Computed values

Q: What does r²SCAN give for HfZr3C4 in Pm-3m?
A: The ε2 at 3 eV excluding the intraband (Drude) term is 10 and the ε2 at 5 eV excluding the intraband (Drude) term is 9.5.

Task: estimate the r²SCAN result for SrCu₂Zn in Pmmn, No. 59.
Answer: ε2 at 0.5 eV excluding the intraband (Drude) term 44, ε2 at 0.75 eV excluding the intraband (Drude) term 18, ε2 at 1 eV excluding the intraband (Drude) term 11, ε2 at 1.25 eV excluding the intraband (Drude) term 12, ε2 at 1.5 eV excluding the intraband (Drude) term 15 and ε2 at 2 eV excluding the intraband (Drude) term 8.5

Q: What does r²SCAN give for Ca₂Pt₄Zn₃In in P4̄m2, No. 115?
A: The ε2 at 3 eV excluding the intraband (Drude) term is 8.6 and the ε2 at 5 eV excluding the intraband (Drude) term is 4.7.

Task: estimate the r²SCAN result for CaPtIn6 in P4/mmm.
Answer: ε2 at 3 eV excluding the intraband (Drude) term 13 and ε2 at 5 eV excluding the intraband (Drude) term 4.1

Q: What does r²SCAN give for CaLaGaAl in F-43m?
A: The ε2 at 3 eV excluding the intraband (Drude) term is 7.6 and the ε2 at 5 eV excluding the intraband (Drude) term is 5.1.

Q: What does r²SCAN give for RbHg₃F₉ in P6/mmm, No. 191?
A: The ε2 at 0.5 eV excluding the intraband (Drude) term is 6.6, the ε2 at 0.75 eV excluding the intraband (Drude) term is 3.8, the ε2 at 1 eV excluding the intraband (Drude) term is 1.8, the ε2 at 1.25 eV excluding the intraband (Drude) term is 0.84, the ε2 at 1.5 eV excluding the intraband (Drude) term is 0.19 and the ε2 at 2 eV excluding the intraband (Drude) term is 0.09.

Q: What does r²SCAN give for La2NiPt4Ga3 in P-4m2?
A: The ε2 at 0.5 eV excluding the intraband (Drude) term is 97, the ε2 at 0.75 eV excluding the intraband (Drude) term is 52, the ε2 at 1 eV excluding the intraband (Drude) term is 40, the ε2 at 1.25 eV excluding the intraband (Drude) term is 32, the ε2 at 1.5 eV excluding the intraband (Drude) term is 28 and the ε2 at 2 eV excluding the intraband (Drude) term is 15.

Task: estimate the r²SCAN result for CaY2Mg in P4/mmm.
Answer: ε2 at 0.5 eV excluding the intraband (Drude) term 74, ε2 at 0.75 eV excluding the intraband (Drude) term 46, ε2 at 1 eV excluding the intraband (Drude) term 31, ε2 at 1.25 eV excluding the intraband (Drude) term 25, ε2 at 1.5 eV excluding the intraband (Drude) term 21 and ε2 at 2 eV excluding the intraband (Drude) term 13

Task: estimate the r²SCAN result for HfZrBiP in P6₃mc, No. 186.
Answer: ε2 at 3 eV excluding the intraband (Drude) term 16 and ε2 at 5 eV excluding the intraband (Drude) term 8.7

Q: What does r²SCAN give for HoNi₂Ge₂ in I4/mmm, No. 139?
A: The ε2 at 0.5 eV excluding the intraband (Drude) term is 54, the ε2 at 0.75 eV excluding the intraband (Drude) term is 32, the ε2 at 1 eV excluding the intraband (Drude) term is 21, the ε2 at 1.25 eV excluding the intraband (Drude) term is 13, the ε2 at 1.5 eV excluding the intraband (Drude) term is 11 and the ε2 at 2 eV excluding the intraband (Drude) term is 9.1.

Task: estimate the r²SCAN result for Zr6ZnSn in Pm-3.
Answer: ε2 at 3 eV excluding the intraband (Drude) term 10 and ε2 at 5 eV excluding the intraband (Drude) term 7.6

Q: What does r²SCAN give for NiRh₃B₂ in C2/m, No. 12?
A: The ε2 at 0.5 eV excluding the intraband (Drude) term is 79, the ε2 at 0.75 eV excluding the intraband (Drude) term is 53, the ε2 at 1 eV excluding the intraband (Drude) term is 42, the ε2 at 1.25 eV excluding the intraband (Drude) term is 34, the ε2 at 1.5 eV excluding the intraband (Drude) term is 27 and the ε2 at 2 eV excluding the intraband (Drude) term is 17.

Q: What does r²SCAN give for MgPt₁₂B₄ in Im3̄, No. 204?
A: The ε2 at 3 eV excluding the intraband (Drude) term is 15 and the ε2 at 5 eV excluding the intraband (Drude) term is 10.

Task: estimate the r2SCAN+rVV10 result for CaSb₃ in P1̄, No. 2.
Answer: ε2 at 0.5 eV excluding the intraband (Drude) term 3.1, ε2 at 0.75 eV excluding the intraband (Drude) term 5.8, ε2 at 1 eV excluding the intraband (Drude) term 9.3, ε2 at 1.25 eV excluding the intraband (Drude) term 16, ε2 at 1.5 eV excluding the intraband (Drude) term 24 and ε2 at 2 eV excluding the intraband (Drude) term 28

Task: estimate the r²SCAN result for Mg3Rh4Al in P4/mmm.
Answer: ε2 at 0.5 eV excluding the intraband (Drude) term 34, ε2 at 0.75 eV excluding the intraband (Drude) term 28, ε2 at 1 eV excluding the intraband (Drude) term 15, ε2 at 1.25 eV excluding the intraband (Drude) term 12, ε2 at 1.5 eV excluding the intraband (Drude) term 13 and ε2 at 2 eV excluding the intraband (Drude) term 12

Q: What does r²SCAN give for Cu₃Au in Pmmn, No. 59?
A: The ε2 at 3 eV excluding the intraband (Drude) term is 7.6 and the ε2 at 5 eV excluding the intraband (Drude) term is 4.7.

Task: estimate the r²SCAN result for Sr₂Au₄Zn₃Al in P4̄m2, No. 115.
Answer: ε2 at 0.5 eV excluding the intraband (Drude) term 106, ε2 at 0.75 eV excluding the intraband (Drude) term 62, ε2 at 1 eV excluding the intraband (Drude) term 40, ε2 at 1.25 eV excluding the intraband (Drude) term 29, ε2 at 1.5 eV excluding the intraband (Drude) term 23 and ε2 at 2 eV excluding the intraband (Drude) term 16

Q: What does r²SCAN give for Au₂AlBi in R3̄m, No. 166?
A: The ε2 at 3 eV excluding the intraband (Drude) term is 13 and the ε2 at 5 eV excluding the intraband (Drude) term is 4.3.

Q: What does r²SCAN give for Zr₂Co₃Cu in P6₃/mmc, No. 194?
A: The ε2 at 3 eV excluding the intraband (Drude) term is 16 and the ε2 at 5 eV excluding the intraband (Drude) term is 8.6.

Q: What does r²SCAN give for SrIrCuAl₅ in Imm2, No. 44?
A: The ε2 at 0.5 eV excluding the intraband (Drude) term is 54, the ε2 at 0.75 eV excluding the intraband (Drude) term is 41, the ε2 at 1 eV excluding the intraband (Drude) term is 35, the ε2 at 1.25 eV excluding the intraband (Drude) term is 37, the ε2 at 1.5 eV excluding the intraband (Drude) term is 27 and the ε2 at 2 eV excluding the intraband (Drude) term is 21.

Task: estimate the r²SCAN result for Sr₂Rh₃IrGa₄ in P4̄m2, No. 115.
Answer: ε2 at 0.5 eV excluding the intraband (Drude) term 68, ε2 at 0.75 eV excluding the intraband (Drude) term 46, ε2 at 1 eV excluding the intraband (Drude) term 33, ε2 at 1.25 eV excluding the intraband (Drude) term 32, ε2 at 1.5 eV excluding the intraband (Drude) term 28 and ε2 at 2 eV excluding the intraband (Drude) term 18

Q: What does r²SCAN give for CoPt₅Cu₄ in P4/mmm, No. 123?
A: The ε2 at 0.5 eV excluding the intraband (Drude) term is 91, the ε2 at 0.75 eV excluding the intraband (Drude) term is 54, the ε2 at 1 eV excluding the intraband (Drude) term is 43, the ε2 at 1.25 eV excluding the intraband (Drude) term is 35, the ε2 at 1.5 eV excluding the intraband (Drude) term is 27 and the ε2 at 2 eV excluding the intraband (Drude) term is 17.

Q: What does r²SCAN give for CaIn₆Bi in Cmmm, No. 65?
A: The ε2 at 0.5 eV excluding the intraband (Drude) term is 173, the ε2 at 0.75 eV excluding the intraband (Drude) term is 101, the ε2 at 1 eV excluding the intraband (Drude) term is 76, the ε2 at 1.25 eV excluding the intraband (Drude) term is 51, the ε2 at 1.5 eV excluding the intraband (Drude) term is 31 and the ε2 at 2 eV excluding the intraband (Drude) term is 20.

Q: What does r²SCAN give for TbNiBC in P4/nmm, No. 129?
A: The ε2 at 0.5 eV excluding the intraband (Drude) term is 13, the ε2 at 0.75 eV excluding the intraband (Drude) term is 21, the ε2 at 1 eV excluding the intraband (Drude) term is 22, the ε2 at 1.25 eV excluding the intraband (Drude) term is 23, the ε2 at 1.5 eV excluding the intraband (Drude) term is 20 and the ε2 at 2 eV excluding the intraband (Drude) term is 18.